- monoclinic YAuSe2 (space group C2/m): DSH calculated VBM–CBM gap 2.78 eV
- 2H-tungsten diselenide, +3% biaxial strain in the (0001) plane: HSE06 calculated VBM–CBM gap 1.11 eV [measured: WSe2 (P63/mmc): band gap = 1.2 eV (n-type)]